| Formula | Space group | Method | Result |
|---|---|---|---|
| iron cobalt silicide (FeCoSi) | #62 | DFT-r2SCAN | width of the hyperbolic energy window 0.00 eV; C* value in CIELAB colour space 3; lightness index L* 75; red–green coordinate a* 3; CIELAB b* 0.0; smallest principal value of ħω_p 4.52 eV |
| Mo<sub>3</sub>S<sub>3</sub>Br | #148 | DFT-r2SCAN | width of the hyperbolic energy window 0.00 eV; C* value in CIELAB colour space 3; lightness index L* 69.2; red–green coordinate a* 2; CIELAB b* -2; smallest principal value of ħω_p 1.44 eV |
| intermetallic Zr<sub>5</sub>Sn<sub>4</sub> | #193 | DFT-r2SCAN | width of the hyperbolic energy window 0.00 eV; C* value in CIELAB colour space 5; lightness index L* 74; red–green coordinate a* 4; CIELAB b* 2; smallest principal value of ħω_p 2.31 eV |
| zirconium nitride (Zr<sub>6</sub>N<sub>5</sub>) | #12 | DFT-r2SCAN | width of the hyperbolic energy window 0.00 eV; C* value in CIELAB colour space 4; lightness index L* 87; red–green coordinate a* -1; CIELAB b* 4; smallest principal value of ħω_p 3.33 eV |
| Cu3TeSe4 | Cmmm | r2SCAN+rVV10 | width of the hyperbolic energy window 0.00 eV; C* value in CIELAB colour space 6; lightness index L* 87; red–green coordinate a* -3; CIELAB b* 6; smallest principal value of ħω_p 4.68 eV |
| CsCl-type ScCu | - | r2SCAN+rVV10 | width of the hyperbolic energy window 0.00 eV; C* value in CIELAB colour space 16; lightness index L* 68; red–green coordinate a* 6; CIELAB b* 15; smallest principal value of ħω_p 5.60 eV |
| Sr2SnBi2 | P4/mbm | r2SCAN+rVV10 | width of the hyperbolic energy window 0.00 eV; C* value in CIELAB colour space 3; lightness index L* 73; red–green coordinate a* -1; CIELAB b* 2; smallest principal value of ħω_p 3.63 eV |
| zirconium tantalum nitride (ZrTaN) | #129 | DFT-r2SCAN | width of the hyperbolic energy window 0.00 eV; C* value in CIELAB colour space 14; lightness index L* 78.4; red–green coordinate a* 0.00; CIELAB b* 14; smallest principal value of ħω_p 4.57 eV |
| ZrCuSn | Pnma | DFT-r2SCAN | width of the hyperbolic energy window 0.00 eV; C* value in CIELAB colour space 1; lightness index L* 73.1; red–green coordinate a* 1; CIELAB b* -1; smallest principal value of ħω_p 2.66 eV |
| La<sub>3</sub>B<sub>2</sub>N<sub>4</sub> | #71 | DFT-r2SCAN | width of the hyperbolic energy window 0.08 eV; C* value in CIELAB colour space 3; lightness index L* 53; red–green coordinate a* -2; CIELAB b* -2; smallest principal value of ħω_p 1.83 eV |
| yttrium nickel borocarbide (YNi<sub>2</sub>B<sub>2</sub>C) | #139 | DFT-r2SCAN | width of the hyperbolic energy window 0.00 eV; C* value in CIELAB colour space 4; lightness index L* 76; red–green coordinate a* 4; CIELAB b* -2; smallest principal value of ħω_p 4.34 eV |
| intermetallic TiTa | #11 | DFT-r2SCAN | width of the hyperbolic energy window 0.00 eV; C* value in CIELAB colour space 4; lightness index L* 79; red–green coordinate a* 0.00; CIELAB b* 4; smallest principal value of ħω_p 2.77 eV |
| titanium tantalum carbide (TiTa<sub>2</sub>C<sub>3</sub>) | #164 | DFT-r2SCAN | width of the hyperbolic energy window 0.00 eV; C* value in CIELAB colour space 9; lightness index L* 65; red–green coordinate a* 9; CIELAB b* 3.6; smallest principal value of ħω_p 6.74 eV |
| titanium sulfide (Ti<sub>2</sub>S) | #58 | DFT-r2SCAN | width of the hyperbolic energy window 0.00 eV; C* value in CIELAB colour space 2; lightness index L* 78; red–green coordinate a* 1; CIELAB b* 2; smallest principal value of ħω_p 1.88 eV |
| hafnium digermanide (HfGe<sub>2</sub>) | #63 | r2SCAN+rVV10 | width of the hyperbolic energy window 0.00 eV; C* value in CIELAB colour space 3; lightness index L* 80; red–green coordinate a* 0.00; CIELAB b* 3; smallest principal value of ħω_p 2.47 eV |
| HfSiS | P4/nmm | DFT-r2SCAN | width of the hyperbolic energy window 0.36 eV; C* value in CIELAB colour space 2; lightness index L* 71.3; red–green coordinate a* 0.00; CIELAB b* 2; smallest principal value of ħω_p 1.23 eV |
| L21 Mn<sub>2</sub>CoAl | - | DFT-r2SCAN | width of the hyperbolic energy window 0.00 eV; C* value in CIELAB colour space 6; lightness index L* 74.6; red–green coordinate a* 5; CIELAB b* -3; smallest principal value of ħω_p 5.67 eV |
| Ho2PtBr2 | R-3m | DFT-r2SCAN | width of the hyperbolic energy window 0.47 eV; C* value in CIELAB colour space 14; lightness index L* 52; red–green coordinate a* 14; CIELAB b* 0.0; fraction of incident solar radiation absorbed by a flat surface 66 % |
| Ta2Ge | I4/mcm | r2SCAN+rVV10 | width of the hyperbolic energy window 0.00 eV; C* value in CIELAB colour space 1; lightness index L* 77; red–green coordinate a* -1; CIELAB b* 1; smallest principal value of ħω_p 3.39 eV |
| MnFe2Co3 | P-3m1 | DFT-r2SCAN | width of the hyperbolic energy window 0.00 eV; C* value in CIELAB colour space 2; lightness index L* 79; red–green coordinate a* 2; CIELAB b* 0.0; smallest principal value of ħω_p 4.20 eV |
| niobium vanadium oxide (NbV<sub>2</sub>O<sub>7</sub>) | #205 | DFT-r2SCAN | width of the hyperbolic energy window 0.00 eV; C* value in CIELAB colour space 13; lightness index L* 36; red–green coordinate a* -2; CIELAB b* -13; smallest principal value of ħω_p 1.77 eV |
| lithium magnesium nickel oxide (Li<sub>3</sub>MgNi<sub>4</sub>O<sub>8</sub>) | #166 | DFT-r2SCAN | width of the hyperbolic energy window 0.00 eV; C* value in CIELAB colour space 3; lightness index L* 56; red–green coordinate a* 2; CIELAB b* 1; fraction of incident solar radiation absorbed by a flat surface 76 % |
| HgCd4 | I4/mmm | DFT-r2SCAN | width of the hyperbolic energy window 0.00 eV; C* value in CIELAB colour space 2; lightness index L* 94; red–green coordinate a* -1; CIELAB b* -2; smallest principal value of ħω_p 7.56 eV |
| LiSb<sub>4</sub>Te<sub>7</sub> | #164 | r2SCAN+rVV10 | width of the hyperbolic energy window 0.00 eV; C* value in CIELAB colour space 1; lightness index L* 83; red–green coordinate a* 0.00; CIELAB b* -1; smallest principal value of ħω_p 1.00 eV |